Calculated properties

HfTiSe4 (P-3m1), neutral Hf vacancy, 24-atom cell
functional: PBEsol
near-Fermi-level density of states (DOS, window half-width ≈ 0.4 eV): 0.512 states/eV per atom

monoclinic TaSn₃Se₈ (#12)
functional: LDA
remark: doubtful
near-Fermi-level density of states (DOS, window half-width ≈ 0.4 eV): 0.333 states/eV per atom

RuCoPd2Si8 (P2/m), neutral Si vacancy (next to 2 Co, 1 Pd, 1 Ru and 6 Si), 24-atom cell
functional: LDA
near-Fermi-level density of states (DOS, window half-width ≈ 0.4 eV): 0.406 states/eV per atom

trigonal Pd₆GeSi₂ (#143), bismuth dopant on a silicon site (site 1 of 2), 1/6 substitution
functional: PBE
near-Fermi-level density of states (DOS, window half-width ≈ 0.4 eV): 0.218 states/eV per atom